Calculated properties

1. Sb₂STe₂, free-standing 2D crystal: DFT-r2SCAN (remark: doubtful) electron affinity χ 4.9 eV
2. C14 Laves phase TiFe₂: DFT-r2SCAN (remark: doubtful) magnetization M 1.1 μB/atom